Calculated properties

Task: estimate the DD-RSH-CAM result for interstitial B in orthorhombic Sb2Se3 (space group Pnma).
Answer: nearest-neighbour B–Se distance, charge state +3 2.05 Å, nearest-neighbour B–Se distance, charge state +1 2.03 Å and nearest-neighbour B–Se distance, charge state -1 2.03 Å

Q: What does DD-RSH-CAM give for B at the Bi position (B_Bi) in rhombohedral bismuth triselenide (space group R-3m)?
A: The nearest-neighbour B–Se distance, charge state 0 is 1.96 Å and the displacement of B from the lattice site in charge state 0 is 1.13 Å.